BaTeF₆ in C2; DFT (PBEsol) (remark: doubtful); extinction coefficient at 193 nm: 0.654
InB₄N₅ in Imm2; DFT (PBEsol); extinction coefficient at 193 nm: 0.484
Ba₃Sn₂GeF₁₈ in R32; G0W0+BSE; extinction coefficient at 193 nm: 0.000
Cs₄Au₂PBi in Amm2; DFT (PBEsol); extinction coefficient at 193 nm: 1.074